SevenNet-l3i5 (machine-learned potential) predicts that AuMnS2 [R-3m] has a lowest zone-centre optic mode frequency (negative when imaginary) of 85.04 cm-1.
PET-OMat-S+D3(BJ) (machine-learned potential) gives SbNS₂F₆ [No. 12] (external pressure of 2 GPa) a lowest zone-centre optic mode frequency (negative when imaginary) of 52.18 cm-1.
GAM predicts that Ag₂CdSnS₄ [No. 6] (uniaxial strain ∥ [100]: +4.5%) (remark: doubtful: differences from other cells or methods may come from unequal k-meshes, smearings or other settings) has a lowest zone-centre optic mode frequency (negative when imaginary) of 30.43 cm-1.
r2SCAN gives Ba₂BiInS₅ [No. 36] a lowest zone-centre optic mode frequency (negative when imaginary) of 33.45 cm-1.